Simulation summary

orthorhombic CaYbInSe4 [Pnma] / r2SCAN+rVV10 / number of electrons in occupied 4p states per Se atom 4.8 / selenium 4p band centre (filled states only, valence band top at zero) -1.53 eV
orthorhombic TiP2Se6 [Fdd2] / r2SCAN+rVV10 / number of electrons in occupied 3d states per Ti atom 2.6 / titanium 3d band centre (filled states only, valence band top at zero) -2.17 eV / number of electrons in occupied 3p states per P atom 3.0 / number of electrons in occupied 4p states per Se atom 4.4 / selenium 4p band centre (filled states only, valence band top at zero) -2.22 eV
Sr2FeTiO6 [Fm-3m] / r2SCAN+U / number of electrons in occupied 3d states per Fe atom 5.6 / Fe 3d-band center vs. E_F (occupied states) -5.94 eV / number of electrons in occupied 3d states per Ti atom 2.0 / Ti 3d-band center vs. E_F (occupied states) -3.56 eV / number of electrons in occupied 2p states per O atom 5.1 / O 2p-band center vs. E_F (occupied states) -2.57 eV
orthorhombic Zr2Co3Ge4 [Cmce] / DFT (r2SCAN) / number of electrons in occupied 4d states per Zr atom 3.2 / Zr 4d-band center vs. E_F (occupied states) -2.67 eV / number of electrons in occupied 3d states per Co atom 8.0 / Co 3d-band center vs. E_F (occupied states) -1.90 eV / number of electrons in occupied 4s states per Ge atom 1.4 / Ge 4s-band center vs. E_F (occupied states) -9.39 eV
orthorhombic LaMg6Zn6 [Immm] / DFT (r2SCAN) / number of electrons in occupied 5d states per La atom 3.5 / La 5d-band center vs. E_F (occupied states) -1.65 eV / number of electrons in occupied 4f states per La atom 0.1 / La 4f-band center vs. E_F (occupied states) -1.21 eV / number of electrons in occupied 3d states per Zn atom 10 / Zn 3d-band center vs. E_F (occupied states) -7.58 eV
tetragonal Ga2Al2Sn [P4/mbm] / DFT (r2SCAN) / number of electrons in occupied 4s states per Ga atom 1.2 / Ga 4s-band center vs. E_F (occupied states) -5.91 eV / number of electrons in occupied 4p states per Ga atom 2.1 / Ga 4p-band center vs. E_F (occupied states) -4.10 eV / number of electrons in occupied 3p states per Al atom 1.8 / Al 3p-band center vs. E_F (occupied states) -4.80 eV
tetragonal Ti5Al2Sn [I4/mmm] / DFT (r2SCAN) / number of electrons in occupied 3d states per Ti atom 3.0 / Ti 3d-band center vs. E_F (occupied states) -1.29 eV / number of electrons in occupied 3p states per Al atom 2.5 / Al 3p-band center vs. E_F (occupied states) -2.92 eV / number of electrons in occupied 5s states per Sn atom 1.3 / Sn 5s-band center vs. E_F (occupied states) -8.35 eV
Sc2Pt5Al [Pbam] / DFT (r2SCAN) / number of electrons in occupied 3d states per Sc atom 1.8 / Sc 3d-band center vs. E_F (occupied states) -3.98 eV / number of electrons in occupied 5d states per Pt atom 9.0 / Pt 5d-band center vs. E_F (occupied states) -4.16 eV / number of electrons in occupied 3p states per Al atom 2.4 / Al 3p-band center vs. E_F (occupied states) -4.59 eV
monoclinic C15H13N3O2 [Pc] / r2SCAN+rVV10 / number of electrons in occupied 2p states per C atom 2.8 / carbon 2p band centre (filled states only, valence band top at zero) -5.30 eV / number of electrons in occupied 1s states per H atom 0.7 / hydrogen 1s band centre (filled states only, valence band top at zero) -6.43 eV / number of electrons in occupied 2p states per O atom 4.4 / oxygen 2p band centre (filled states only, valence band top at zero) -4.23 eV
triclinic TlCoBr4 [P-1] / r2SCAN+U+rVV10 / number of electrons in occupied 6s states per Tl atom 1.6 / Tl 6s-band center vs. E_F (occupied states) -4.66 eV / number of electrons in occupied 6p states per Tl atom 1.1 / number of electrons in occupied 3d states per Co atom 7.3 / Co 3d-band center vs. E_F (occupied states) -4.09 eV / number of electrons in occupied 4p states per Br atom 5.4
Sr3Ga2Si [Pnma] / DFT (r2SCAN) / number of electrons in occupied 4s states per Ga atom 1.5 / Ga 4s-band center vs. E_F (occupied states) -5.72 eV / number of electrons in occupied 4p states per Ga atom 3.0 / Ga 4p-band center vs. E_F (occupied states) -1.42 eV / number of electrons in occupied 3p states per Si atom 3.3 / Si 3p-band center vs. E_F (occupied states) -2.61 eV
pyrochlore dysprosium stannate / DFT (r2SCAN) / number of electrons in occupied 5d states per Dy atom 1.1 / dysprosium 5d band centre (filled states only, valence band top at zero) -2.50 eV / number of electrons in occupied 5s states per Sn atom 0.6 / tin 5s band centre (filled states only, valence band top at zero) -6.16 eV / number of electrons in occupied 5p states per Sn atom 0.9 / tin 5p band centre (filled states only, valence band top at zero) -3.63 eV
BaRuRhGe2 [I-4m2] / DFT (r2SCAN) / number of electrons in occupied 5p states per Ba atom 6.0 / Ba 5p-band center vs. E_F (occupied states) -13.38 eV / number of electrons in occupied 4d states per Ru atom 7.6 / Ru 4d-band center vs. E_F (occupied states) -2.12 eV / number of electrons in occupied 4d states per Rh atom 8.4 / Rh 4d-band center vs. E_F (occupied states) -2.66 eV
tetragonal Hf2AuZn2 [P4/mbm] / DFT (r2SCAN) / number of electrons in occupied 5d states per Hf atom 3.4 / Hf 5d-band center vs. E_F (occupied states) -1.96 eV / number of electrons in occupied 5d states per Au atom 9.6 / Au 5d-band center vs. E_F (occupied states) -5.05 eV / number of electrons in occupied 3d states per Zn atom 9.9 / Zn 3d-band center vs. E_F (occupied states) -7.47 eV
hexagonal Y3AgGa3Ge2 [P-62m] / DFT (r2SCAN) / number of electrons in occupied 4d states per Y atom 2.1 / Y 4d-band center vs. E_F (occupied states) -2.67 eV / number of electrons in occupied 4d states per Ag atom 9.7 / Ag 4d-band center vs. E_F (occupied states) -5.96 eV / number of electrons in occupied 4s states per Ga atom 1.2 / Ga 4s-band center vs. E_F (occupied states) -6.57 eV
cubic HfW2O8 (hafnium tungstate) [P213] / DFT (r2SCAN) / number of electrons in occupied 5d states per Hf atom 1.6 / hafnium 5d band centre (filled states only, valence band top at zero) -3.30 eV / number of electrons in occupied 5d states per W atom 3.1 / tungsten 5d band centre (filled states only, valence band top at zero) -3.66 eV / number of electrons in occupied 2p states per O atom 4.8 / oxygen 2p band centre (filled states only, valence band top at zero) -2.10 eV
CsC2N2I3 [Pmmn] / r2SCAN+rVV10 / number of electrons in occupied 5p states per Cs atom 6.0 / cesium 5p band centre (filled states only, valence band top at zero) -6.76 eV / number of electrons in occupied 2p states per C atom 2.3 / carbon 2p band centre (filled states only, valence band top at zero) -3.75 eV / number of electrons in occupied 2p states per N atom 3.5 / nitrogen 2p band centre (filled states only, valence band top at zero) -3.33 eV
monoclinic YbV4O8 [P21/c] / r2SCAN+U / number of electrons in occupied 2p states per O atom 5.0 / O 2p-band center vs. E_F (occupied states) -4.61 eV
Ce2UN4 [Pbam] / DFT (r2SCAN) / number of electrons in occupied 5d states per Ce atom 1.5 / Ce 5d-band center vs. E_F (occupied states) -3.50 eV / number of electrons in occupied 4f states per Ce atom 1.1 / Ce 4f-band center vs. E_F (occupied states) -0.86 eV / number of electrons in occupied 6d states per U atom 1.8 / U 6d-band center vs. E_F (occupied states) -4.02 eV
K3AuPb4 [Pmmn] / DFT (r2SCAN) / number of electrons in occupied 3p states per K atom 6.0 / potassium 3p band centre (filled states only, valence band top at zero) -15.20 eV / number of electrons in occupied 5d states per Au atom 9.7 / gold 5d band centre (filled states only, valence band top at zero) -4.06 eV / number of electrons in occupied 6s states per Pb atom 1.7 / lead 6s band centre (filled states only, valence band top at zero) -8.02 eV
monoclinic Sr2Ni2Ir [C2/c] / DFT (r2SCAN) / number of electrons in occupied 3d states per Ni atom 9.0 / Ni 3d-band center vs. E_F (occupied states) -1.66 eV / number of electrons in occupied 5d states per Ir atom 8.4 / Ir 5d-band center vs. E_F (occupied states) -2.62 eV
orthorhombic La2RhN3 [Immm] / DFT (r2SCAN) / number of electrons in occupied 5d states per La atom 1.5 / La 5d-band center vs. E_F (occupied states) -2.19 eV / number of electrons in occupied 4f states per La atom 0.2 / La 4f-band center vs. E_F (occupied states) -1.38 eV / number of electrons in occupied 4d states per Rh atom 7.5 / Rh 4d-band center vs. E_F (occupied states) -3.06 eV
hexagonal Sr2LaGe6 [P6/mmm] / DFT (r2SCAN) / number of electrons in occupied 5d states per La atom 2.1 / La 5d-band center vs. E_F (occupied states) -2.30 eV / number of electrons in occupied 4f states per La atom 0.2 / La 4f-band center vs. E_F (occupied states) -1.36 eV / number of electrons in occupied 4s states per Ge atom 1.5 / Ge 4s-band center vs. E_F (occupied states) -8.51 eV
tetragonal VMnAs [P4/nmm] / DFT (r2SCAN) / number of electrons in occupied 4p states per As atom 4.1 / As 4p-band center vs. E_F (occupied states) -4.75 eV